DFT results

Calculations on Y4Mn3Re3Ni2Si8 in I-42m with PBEsol+DMFT yield a largest long-lived d-shell local moment in the paramagnetic state of 2.616 Bohr magnetons and a largest equal-time local magnetic moment of any d shell of 2.992 Bohr magnetons.

With PBEsol+DMFT, we obtain for the (010) surface of LaMoO4 in C2/c (11.4 Å film) a largest long-lived d-shell local moment in the paramagnetic state of 1.754 Bohr magnetons and a largest equal-time local magnetic moment of any d shell of 2.132 Bohr magnetons.

Calculations on ScNi5 in P6/mmm with PBEsol+DMFT yield a largest long-lived d-shell local moment in the paramagnetic state of 0.171 Bohr magnetons and a largest equal-time local magnetic moment of any d shell of 1.030 Bohr magnetons.

Calculations on Ti incorporated on the Al sublattice (site 2 of 2) in In3AlAs4 in Cm (sublattice concentration 1/6) with PBEsol+DMFT yield a largest long-lived d-shell local moment in the paramagnetic state of 1.010 Bohr magnetons and a largest equal-time local magnetic moment of any d shell of 1.614 Bohr magnetons.

Calculations on Ga incorporated on the Co sublattice in CaF2-type CoSi2 (sublattice concentration 1/8) with PBEsol+DMFT yield a largest long-lived d-shell local moment in the paramagnetic state of 0.049 Bohr magnetons and a largest equal-time local magnetic moment of any d shell of 1.279 Bohr magnetons.

With PBEsol+DMFT, we obtain for neutral antisite Mo on the Al sublattice in MoNi6Al in P4/mmm (32-atom simulation cell) a largest long-lived d-shell local moment in the paramagnetic state of 0.391 Bohr magnetons and a largest equal-time local magnetic moment of any d shell of 1.811 Bohr magnetons.

Calculations on the (001) surface of Mn2Zn5 in C2/c (10.2 Å film) with PBEsol+DMFT (remark: not the ground state) yield a largest long-lived d-shell local moment in the paramagnetic state of 3.732 Bohr magnetons and a largest equal-time local magnetic moment of any d shell of 3.797 Bohr magnetons.

Calculations on MnWO4 in P-1 with PBEsol+DMFT yield a largest long-lived d-shell local moment in the paramagnetic state of 4.764 Bohr magnetons and a largest equal-time local magnetic moment of any d shell of 4.789 Bohr magnetons.

With PBEsol+DMFT, we obtain for Ni incorporated on the Ge sublattice in trigonal GeSb4Te7 (sublattice concentration 1/4) a largest long-lived d-shell local moment in the paramagnetic state of 0.779 Bohr magnetons and a largest equal-time local magnetic moment of any d shell of 1.014 Bohr magnetons.

With PBEsol+DMFT, we obtain for Fe5Ga3 in Cmmm a largest long-lived d-shell local moment in the paramagnetic state of 1.883 Bohr magnetons and a largest equal-time local magnetic moment of any d shell of 2.384 Bohr magnetons.

Calculations on a slab model of the (001) surface of WCr (around 12 Å in thickness) with PBEsol+DMFT yield a largest long-lived d-shell local moment in the paramagnetic state of 0.229 Bohr magnetons, a largest equal-time local magnetic moment of any d shell of 1.926 Bohr magnetons and an effective mass enhancement of 1.129.

With PBEsol+DMFT, we obtain for HfTiNiSi3 in Pm a largest long-lived d-shell local moment in the paramagnetic state of 0.172 Bohr magnetons, a largest equal-time local magnetic moment of any d shell of 1.638 Bohr magnetons and an effective mass enhancement of 1.199.